Simulation summary

With r2SCAN+D3(BJ), we obtain for T-NbYO4 a static permittivity of 19.1.
With DFT-PBEsol, we obtain for monoclinic Y2Ba2O5 (C2/m) (under uniaxial strain of -3% in the [100] direction) a static permittivity of 17.0.
With BEEF-vdW, we obtain for cubic ordered CsSr0.5Ca0.5Cl3 (Fm-3m) (remark: doubtful) a hole mass (harmonic mean over directions) of 2.269 m_e.
Calculations on rhombohedral LaFClI (R3m) with HISS yield a calculated band gap of 4.46 eV.